First-principles data

the gas-phase dissociative ionization e⁻ + GaMe(PH3) → Ga(PH3) + CH3⁺ + 2 e⁻ by CCSD(T)//ωB97X-D3(BJ) (remark: not checked against measurements) → thermochemical threshold energy at 0 K 12.41 eV
Rh3Se8 (No. 148), r2SCAN-optimized geometry by DFT (PBEsol) → product ρλ of resistivity and mean free path (constant mean free path, along a) 26.5 ×10⁻¹⁶ Ω m², product ρλ of resistivity and mean free path (constant mean free path, along c) 118 ×10⁻¹⁶ Ω m², product ρλ of resistivity and mean free path (constant mean free path, from the conductivity's mean over directions) 35.7 ×10⁻¹⁶ Ω m²
loss of one H atom from adsorbed CHNC to the Co(0001) surface, leaving CNC* and H* by optB88-vdW//rev-vdW-DF2 (remark: not checked against measurements) → reaction energy (each species adsorbed separately) 0.12 eV
4H-carborundum, chlorine interstitial, chemical potentials referenced to the elemental phases by r²SCAN with HSE06 band edges (remark: a lower state may be missing; not checked against measurements) → formation energy with Fermi level in mid gap 8.24 eV, most stable charge with Fermi level in mid gap 1 e
MoCp adsorbed on Mo/N-terminated β-Mo2N(001) by RPBE//rev-vdW-DF2 (remark: the same calculation in rev-vdW-DF2 missed its lab check) → formation energy (against Mo(s), CH4(g) and H2(g)) 6.38 eV
Ru(acac)3 adsorbed on Ru(0001), with a quarter layer of O in hcp hollows (2×2), coverage 0.57 per nm², intact by r²SCAN+rVV10 (remark: not checked against measurements; partly dissociated, with a bond stretched by over 18%) → adsorption energy (negative if bound) -2.46 eV
gaseous ScBr, name: scandium monobromide by ωB97X-D3(BJ) (remark: a ground state's spin is unsure) → Sc-Br distance 2.469 Å
pristine Mo(110), C atom (bonded to O and 2 C, and to Mo of the surface; C-O 1.46 Å, C-C 1.47 to 1.50 Å, C-surface Mo 2.16 Å) of intact adsorbed hexafluoroacetylacetone (enol), adsorbed at an areal density of 0.89/nm² by PBEsol ΔSCF on r²SCAN+rVV10 geometries (remark: not checked against measurements) → core-level C 1s binding-energy shift (relative to C bonded to O and 2 C in gaseous Hhfac, 1.31, 1.36 and 1.52 Å from its heavy neighbours, after adding the adsorbate-free surface's work function) -3.40 eV
Σ3 [1-10] tilt ATGB in fcc Cu with (11 11 -7) and (-1 -1 17) terminating planes by RPBE (remark: not checked against measurements) → work of separation 2.05 J/m²
a-InGaZnO (In:Ga:Zn = 2:1:2), H atom (neighbours Zn at 1.59 Å (which has 3 O), In at 2.18 Å (5 O); nearest O at 2.54 and 2.83 Å) at an O vacancy holding two H (charge 0; as two H on metals; the missing O was bonded to 2 In, 1 Ga and 1 Zn; nearest metals Zn at 1.9 Å, In at 2.2 Å, Ga at 2.3 Å, In at 2.6 Å and Zn at 3.1 Å) by HSE06 on r²SCAN geometries (remark: such values missed their lab check, which had only other elements; a learned potential made the glass; includes a lasting rearrangement of the glass) → quadrupole coupling C_Q of ²H 0.071 MHz, field-gradient asymmetry η 0.04
Si(OEt)4 adsorbed on bare β-Ga2O3(010), molecular adsorbate, areal density 0.73 nm⁻² by r²SCAN+rVV10 (remark: not checked against measurements; the surface is metastable, as it has a lower form; a bond of the surface opens) → adsorption energy (negative if bound) -3.67 eV
NO2 adsorbate on a hydroxylated α-Al2O3(0001) surface with a bridging OH coverage of 15.3 per nm², molecular adsorbate, areal density 0.73 nm⁻² by rev-vdW-DF2//r²SCAN+rVV10 (remark: not checked against measurements) → adsorption energy (negative if bound) -0.34 eV
decomposition of adsorbed CH2CCHCCH to adsorbed CH2CCHC and adsorbed CH on Ni/Si-terminated NiSi(111) by RPBE//rev-vdW-DF2 (remark: not checked against measurements) → reaction energy (each species adsorbed separately) 0.68 eV
amorphous form of InGaZnO4, Zn atom (bonded to 4 O; 3.48 Å from the defect) at an O vacancy (charge +2; the missing O was bonded to 1 Ga and 2 Zn; nearest metals Zn at 2.3 Å, Zn at 3.0 Å, Ga at 3.4 Å, Zn at 3.5 Å and Ga at 3.6 Å) by HSE06 on r²SCAN geometries (remark: such values missed their lab check; a learned potential made the glass; includes a lasting rearrangement of the glass) → quadrupole coupling C_Q of ⁶⁷Zn 23.3 MHz
gaseous GeFCl3, name: trichlorofluorogermane by binary-encounter-Bethe (BEB) theory on Hartree-Fock orbitals with an ωB97M-V threshold (remark: not checked against measurements) → total electron-impact ionization cross section at 15 eV 0.669 Å², total electron-impact ionization cross section at 20 eV 3.27 Å², total electron-impact ionization cross section at 30 eV 7.27 Å², total electron-impact ionization cross section at 50 eV 10.8 Å², total electron-impact ionization cross section at 70 eV 11.7 Å², total electron-impact ionization cross section at 100 eV 11.5 Å²
diamond cubic elemental silicon (No. 227), tantalum interstitial, charge +2, spin 3/2, about Td symmetry, nucleus: Si with 4 Si at 2.35 to 2.36 Å, 6.1 Å from the atom with the most spin, mean of 24 alike by r²SCAN on HSE06 geometries (remark: sensitive to the k-mesh; the isotropic part lacks core polarization) → isotropic ²⁹Si hyperfine coupling a -2.03 MHz, axial ²⁹Si hyperfine coupling b (A∥ = a + 2b) -0.36 MHz
amorphous SiO2 surface bearing 4.1 OH groups per nm², tricarbonyl(cycloheptatriene)molybdenum adsorbed, 1.45 nm² periodic slab model by ωB97M-V//r²SCAN+rVV10 (remark: not checked against measurements; one patch of a glass that a learned potential made; the slab has a lower form) → molecular adsorption energy (negative if bound) -1.16 eV
a bilayer of α-In2Se3 (fourfold side up) on α-In2Se3 (fourfold side down) in AbBcA BaCcB stacking, sites lettered from the bottom, anions in capitals by HSE06 on r²SCAN+rVV10 geometries (remark: not checked against measurements; a layer's own planes slip at some shifts, so it may keep its form only by symmetry) → valence band maximum relative to the vacuum above (at 0.30 of the way from Γ to M) -5.498 eV, share of the valence band maximum on layer 1 from the bottom 54 %, share of the valence band maximum on layer 2 from the bottom 46 %, conduction band minimum relative to the vacuum above (at Γ) -4.128 eV, share of the conduction band minimum on layer 1 from the bottom 49 %, share of the conduction band minimum on layer 2 from the bottom 51 %
a shorted capacitor of wurtzite Ga0.67Sc0.33N (0001) between N-ended MoN(0001) electrodes, 8 cation planes thick, ordered alloy with zigzag chains of the rarer cation, NiAs-type MoN strained to fit the film, abrupt single-domain model by r²SCAN+rVV10 (remark: not checked against measurements; an electrode reconstructed) → out-of-plane polarization in the film's middle as a share of the bulk's 99 %
bare cubic TaN(100), distorted, F atom (bonded to Ta of the surface; one of 2 alike) of reacted F2 (split into 2 × F (on Ta)), coverage 0.65 per nm² by RPBE ΔSCF on r²SCAN+rVV10 geometries (remark: its lab check passed, but had no case like this; the thin slab distorts; the surface is metastable, as it has a lower form; the slab is probably too thin, so it may be 0.4 eV off; other products may be lower) → core-level F 1s binding energy (from the Fermi level, calibrated to one measured line) 684.18 eV
gaseous HfCp2(OH), name: bis(cyclopentadienyl)(hydroxo)hafnium by r²SCAN-D4//ωB97X-D3(BJ) (remark: not checked against measurements) → vertical ionization energy 5.67 eV, adiabatic ionization energy 5.61 eV
amorphous In-Ga-Zn oxide (In:Ga:Zn = 5:1:3), In atom (bonded to 5 O; 2.90 Å from the defect) at interstitial H (charge -1; as a hydroxyl; nearest metals Zn at 2.4 Å, In at 2.6 Å, In at 2.7 Å, In at 2.7 Å and In at 2.8 Å) by DFT (r2SCAN) (remark: not checked against measurements; a learned potential made the glass; it may ionize in a larger cell; metals trap two of the electrons, and in HSE06 such forms are almost never as stable as charge +1; without the cell's charged background, about 0.2 eV higher per unit of positive charge; with the core hole its sign may differ) → initial-state In 1s binding-energy shift (relative to its element's mean in the defect-free film) -0.12 eV, initial-state In 1s binding-energy shift (relative to the same atom without the defect) 0.07 eV
borophosphosilicate glass with three B and two P to 14 Si (modelled as Si28B6P4O75), reaction B-O + H2O → B-OH + H-O of one molecule with one B-O bond, at one 1.38 Å bond picked as typical, with the attacked B bonded to 3 O, and the leaving O to 1 B and 1 P at an angle of 142° to the bond by r²SCAN+rVV10 (remark: barely checked against measurements; the glass is a bond-switching model; probably about 0.2 eV too low, to judge by coupled cluster on molecules) → transition-state energy (relative to the free gas and the empty glass) 0.83 eV, activation barrier (from the molecule's lowest state beside the bond) 1.36 eV
gaseous VOF3⁺, doublet, cation of: trifluorooxovanadium by ωB97X-D3(BJ) → Hirshfeld charge on the V atom 1.00 e, Hirshfeld charge on the O atom 0.07 e, least positive Hirshfeld charge on one F atom -0.03 e, most positive Hirshfeld charge on one F atom -0.01 e, Hirshfeld spin population on the V atom -0.03, Hirshfeld spin population on the O atom 0.96